## FO3SbZn (Pca21, No. 29)
r²SCAN+rVV10 results
calculated density: 6.26 g/cm³
signed distance to the hull of all other phases (positive above): 73 meV atom⁻¹
energy of cohesion: 4.16 eV/atom

## NiPd2Sr5Zn2 (Cmcm, No. 63)
DFT (r2SCAN) results
calculated density: 4.87 g/cm³
energy of cohesion: 2.83 eV/atom
DOS at the Fermi level: 0.51 per eV per atom

## Al4CO4 (Cc, No. 9)
DFT (r2SCAN) results
calculated density: 2.87 g/cm³
signed distance to the hull of all other phases (positive above): 20 meV atom⁻¹
energy of cohesion: 6.20 eV/atom

## MnPbRh2 (Fm-3m, No. 225)
DFT (r2SCAN) results
calculated density: 12.10 g/cm³
signed distance to the hull of all other phases (positive above): 4 meV atom⁻¹
energy of cohesion: 4.52 eV/atom
DOS at the Fermi level: 0.32 per eV per atom

## AlCo2La2 (C2/c, No. 15)
DFT (r2SCAN) results
calculated density: 6.73 g/cm³
energy of cohesion: 4.31 eV/atom
DOS at the Fermi level: 0.686 per eV per atom

## La2NF (R-3m)
DFT (r2SCAN) results
calculated density: 7.05 g/cm³
signed distance to the hull of all other phases (positive above): 60 meV atom⁻¹
energy of cohesion: 5.65 eV/atom
DOS at the Fermi level: 0.31 per eV per atom

## C5Hf2Ta3 (C2/m, No. 12)
DFT (r2SCAN) results
calculated density: 13.76 g/cm³
signed distance to the hull of all other phases (positive above): 3 meV atom⁻¹
energy of cohesion: 8.35 eV/atom
DOS at the Fermi level: 0.27 per eV per atom

## Ge2Ru2Sr (I4/mmm, No. 139)
DFT (r2SCAN) results
calculated density: 7.50 g/cm³
signed distance to the hull of all other phases (positive above): -101 meV atom⁻¹
energy of cohesion: 4.98 eV/atom
DOS at the Fermi level: 0.36 per eV per atom